Computed values

[MS-PBEl] Cs2LiFeCl6 (Fm-3m), (110) surface, 14.1 Å film (remark: not the ground state): maximum local spin moment = 4.006 μB
[MACE-MPA-0 (machine-learned potential)] Y6PdPtAg4 (I4/mmm): isotropic shear modulus μ (Hill approximation) = 30.12 GPa, E_VRH = 79.03 GPa, highest Gamma-point phonon wavenumber of the calculated cell = 139.4 1/cm, alloy formation enthalpy from the P4/mmm parent compounds Y3PtAg2 and Y3PdAg2 = -2.244 meV per atom, VRH Poisson's ratio = 0.312, v_L (polycrystal) = 3.836 km s⁻¹